Computed values

| Formula | Symmetry | Functional | max. long-lived d moment (PM state) [Bohr magnetons] | Largest instantaneous d-shell magnetic moment [Bohr magnetons] |
|---|---|---|---|---|
| Mn3PtNi4 | Cmmm | PBEsol+DMFT | 3.653 | 3.791 |